{"compound": "C9H15NO", "space_group": "P21", "method": "r2SCAN+rVV10 shifted to the HSE06 gap", "threshold energy for direct absorption of 1 per micrometer [eV]": 6.51, "calculated blueshift of the absorption onset from the bandgap [eV]": 0.10, "threshold energy for direct absorption of 10 per micrometer [eV]": 6.65, "direct-transition absorption coefficient α(589 nm) [per μm]": 0.00, "η_max of an ideal 0.5 μm thick solar cell (direct transitions only) [%]": 0.0}
{"compound": "YSn2Ge", "space_group": "P4/mmm, #123", "method": "DFT (r2SCAN)", "elastic tensor component C11 [GPa]": 90.8, "elastic tensor component C12 [GPa]": 60.7, "elastic tensor component C13 [GPa]": 57.6, "elastic tensor component C33 [GPa]": 77.5, "elastic tensor component C44 [GPa]": 24.3, "elastic tensor component C66 [GPa]": 43.1}
{"compound": "TlBi2CrO6", "space_group": "R3, #146", "method": "r2SCAN+U", "Js [T]": 0.25}
{"compound": "RhZnIn", "space_group": "P-62m, #189", "method": "DFT (r2SCAN)", "perceptual lightness L*": 81, "CIELAB a*": -1, "CIE 1976 b* coordinate": 4, "C* value in CIELAB color space": 4}
{"compound": "Ni9PtGe2", "space_group": "P4/mmm, #123", "method": "r2SCAN with spin–orbit coupling", "mL(Pt) with spins along the c direction [μ_B]": 0.127, "mL(Pt) with spins along the a direction [μ_B]": 0.162}
{"compound": "Pt5In", "space_group": "C2/m, #12", "method": "DFT (r2SCAN)", "electric field gradient Vzz at In [×10²¹ V/m²]": 1.64, "ηQ(In)": 0.80, "unsigned quadrupole coupling constant (QCC) of In [MHz]": 30.6, "maximum indium nuclear quadrupole resonance (NQR) frequency [MHz]": 4.83}
{"compound": "Na2GePoO6", "space_group": "P-31c", "method": "r2SCAN shifted to the HSE06 gap", "threshold energy for direct absorption of 1 per micrometer [eV]": 3.18, "calculated blueshift of the absorption onset from the bandgap [eV]": 0.26, "threshold energy for direct absorption of 10 per micrometer [eV]": 3.54, "direct-transition absorption coefficient α(589 nm) [per μm]": 0.00, "η_max of an ideal 0.5 μm thick solar cell (direct transitions only) [%]": 3.2}
{"compound": "HfO2 (hafnium oxide)", "space_group": "Pca2_1, #29", "method": "r2SCAN shifted to the HSE06 gap", "threshold energy for direct absorption of 1 per micrometer [eV]": 6.42, "calculated blueshift of the absorption onset from the bandgap [eV]": 0.33, "threshold energy for direct absorption of 10 per micrometer [eV]": 6.70, "direct-transition absorption coefficient α(589 nm) [per μm]": 0.00, "η_max of an ideal 0.5 μm thick solar cell (direct transitions only) [%]": 0.0}
{"compound": "TiRuAl2", "space_group": "F-43m", "method": "DFT (r2SCAN)", "dE_g/dP [meV/GPa]": 10.7, "calculated V(dE_g/dV) [eV]": -1.86, "calculated rate of change of the minimum vertical gap with the natural logarithm of volume [eV]": -1.86, "bulk modulus of elasticity [GPa]": 174}
{"compound": "K2SiSeS2", "space_group": "C2/m", "method": "r2SCAN+rVV10 shifted to the HSE06 gap", "RI (long-wavelength limit)": 1.96, "clamped-ion dielectric permittivity ε(∞)": 3.83, "refractive index n (λ = 589 nm)": 2.02, "double refraction at long wavelengths": 0.137, "Δn(589 nm)": 0.163, "Abbe value": 22}
{"compound": "Bi2AuO5", "space_group": "P4/ncc, #130", "method": "DFT (r2SCAN)", "interband ε2 at 3 eV": 2.5, "interband ε2 at 5 eV": 9.3}
{"compound": "CuAu3Zn2", "space_group": "Cmmm, #65", "method": "DFT (r2SCAN)", "bulk resistivity times mean free path along the axis where the product is largest [×10⁻¹⁶ Ω m²]": 9.04}
{"compound": "Ni12Al3Si", "space_group": "P4/mmm, #123", "method": "DFT (r2SCAN)", "density of states at the Fermi energy [per eV per atom]": 0.60}
{"compound": "Ba2LuCmO6", "space_group": "Fm-3m, #225", "method": "DFT (r2SCAN)", "interband ε2 at 0.5 eV": 5.3, "interband ε2 at 0.75 eV": 0.73, "interband ε2 at 1 eV": 0.27, "interband ε2 at 1.25 eV": 1.6, "interband ε2 at 1.5 eV": 4.1, "interband ε2 at 2 eV": 1.5}
{"compound": "KNiFe(PO4)2", "space_group": "P2_1/c, #14", "method": "r2SCAN+U", "effective mass of electrons in the [10−1] direction [mₑ]": 43}
{"compound": "Mg4Pd5Bi4", "space_group": "R3m, #160", "method": "DFT (r2SCAN)", "partial DOS of Pd 4d states at EF per eV and Pd atom": 0.23, "partial DOS of Bi 6s states at EF per eV and Bi atom": 0.022, "partial DOS of Bi 6p states at EF per eV and Bi atom": 0.62}